Within PBEsol, O4VW (I-4m2) (P = 5 GPa) is found to have a V/N of 10.0 Å3/atom. Within PBEsol, InGaP2 (P3m1) is found to have an incompressibility of 73 GPa. Within PBEsol, AlGaN5ScY2 (Cm) (+1.5% [100] uniaxial strain, lateral dimensions fixed) is found to have a nearest-neighbor distance averaged over all atoms of 2.111 Å, a minimum distance from Ga to its nearest neighbors of 1.968 Å and a longest Ga–X distance (X = first-shell neighbor) of 2.222 Å. Al2InN4Y (I-4m2) was studied in PBEsol, where its crystal density equals 5.851 g/cm3, its nearest-neighbor distance averaged over all atoms equals 2.033 Å, its cell length a equals 4.559 Å, its cell parameter along the c axis equals 8.569 Å and its mean bond length between the Al site and its 6 nearest neighbours equals 2.174 Å.